Simulation summary

WC gives a slab cut parallel to the (111) plane of YIn3 (around 10 Å in thickness) an E_vac − E_F of 3.81 eV.
DFT-PBE predicts that a slab cut parallel to the (100) plane of NiSi (about 8 Å thick, with aluminum in place of the outermost silicon) has an E_vac − E_F of 4.16 eV.
DFT (LDA) predicts that the (110) facet of B2 TaW (6.9 Å thick film) has an E_vac − E_F of 5.01 eV.
DFT-PBE predicts that the (001) facet of RuS2 (No. 58) (3.6 Å thick film) has an E_vac − E_F of 5.33 eV.
DFT-r2SCAN predicts that the (100) surface of rutile VO2 (P42/mnm) (4.5 Å film) has an E_vac − E_F of 5.37 eV. Measurements on VO2 (P21/c) find a work function of 4.81 eV.
RPBE predicts that a sheet of HfTiS2Se2 (Pm) (2 layers) has an E_vac − E_F of 5.36 eV.
RPBE gives the (100) facet of IrCoSi2 (No. 4) (9.1 Å thick film) an E_vac − E_F of 4.67 eV.
DFT (LDA) gives a slab cut parallel to the (010) plane of ordered TiSi0.5Ge0.5 (around 7 Å in thickness, indices relative to the ordered structure's axes) an E_vac − E_F of 4.24 eV.
DFT-PBEsol predicts that the (010) facet of ordered NbAs1.5P0.5 (No. 8) (10.0 Å thick film) has an E_vac − E_F of 4.49 eV.
DFT-PBEsol gives the (100) surface of PtPdGe2 (Pmn21) (9.1 Å film) an E_vac − E_F of 4.80 eV.
PW91 predicts that the (0001) facet of hcp Pd (9.1 Å thick film) has an E_vac − E_F of 5.25 eV. When Pd (fcc, Fm-3m) is measured, the work function is 5.12 eV.
DFT (LDA) predicts that the (10-10) facet of CoPd (No. 164) (4.5 Å thick film) has an E_vac − E_F of 5.35 eV.
DFT-PBE gives a slab cut parallel to the (101) plane of BaFe2As2 (about 8 Å thick, with phosphorus in place of the outermost arsenic) (remark: doubtful: the cells may be in different spin or electronic states, so their differences needn't come from the stated change) an E_vac − E_F of 3.89 eV.
DFT-PBE gives the (010) surface of SnGeSb2Te5 (Cm) (9.1 Å film) an E_vac − E_F of 4.41 eV.
WC gives the (010) facet of PtNiGeSi (No. 31) (10.8 Å thick film) an E_vac − E_F of 4.64 eV.
DFT-PBEsol gives the (111) facet of Ni3Si (No. 221) (6.1 Å thick film) an E_vac − E_F of 5.04 eV.
DFT-PBEsol gives the (11-20) facet of CoCu (No. 187) (7.4 Å thick film) an E_vac − E_F of 4.53 eV.
DFT-PBEsol gives a slab cut parallel to the (100) plane of NbAl3 (about 8 Å thick, with tungsten in place of the outermost aluminum) an E_vac − E_F of 4.94 eV.
DFT-PBE predicts that a slab cut parallel to the (100) plane of TaGa3 (around 10 Å in thickness) has an E_vac − E_F of 4.40 eV.
vdW-DF2 predicts that the (100) surface of Ni2GaAs (Pmn21) (10.4 Å film) has an E_vac − E_F of 4.72 eV.
DFT-PBEsol gives the (100) facet of Au2InSn (No. 31) (8.1 Å thick film) an E_vac − E_F of 4.30 eV.
DFT (LDA) gives indium on the tungsten site (In(W)) in a sheet of WTe2 (In doping level: 25%) an E_vac − E_F of 4.74 eV.
PW91 gives the (010) facet of ordered W0.75Mo0.25Si2 (No. 65) (7.9 Å thick film) an E_vac − E_F of 4.52 eV.
DFT-PBEsol gives the (10-10) facet of ordered Hf0.5Zr0.5 (No. 166) (5.4 Å thick film) an E_vac − E_F of 3.87 eV.